DFT-r2SCAN gives Zr₃PdPt₂In₂Ga [Amm2, no. 38] a Ga 4p orbital occupancy per atom of 2.4 and a mean energy of the filled gallium 4p states measured from the Fermi level of -3.35 eV.
DFT-r2SCAN predicts that RhPd₂Ga₃ [P4/mmm, no. 123] has a reflectance dip wavelength of 460 nm and a reflectance at the dip minimum of 40 %.